Calculated properties

DFT (PBEsol) run on SrAgTaS4 (strontium silver tantalum sulfide) (No. 11), (001) slab, 7.7 Å thick film finished: calculated band gap = 2.08 eV